{"formula": "amorphous SiO2–B2O3 (97.4 mol% SiO2, 2.6 mol% B2O3)", "xc": "r2SCAN+rVV10", "remark": "a learned potential made the glass", "isochoric specific heat capacity from harmonic phonons at 100 K [J/g·K]": 0.259, "isochoric specific heat capacity from harmonic phonons at 150 K [J/g·K]": 0.408, "isochoric specific heat capacity from harmonic phonons at 200 K [J/g·K]": 0.535, "isochoric specific heat capacity from harmonic phonons at 250 K [J/g·K]": 0.643, "isochoric specific heat capacity from harmonic phonons at room temperature [J/g·K]": 0.735, "isochoric specific heat capacity from harmonic phonons at 400 K [J/g·K]": 0.878}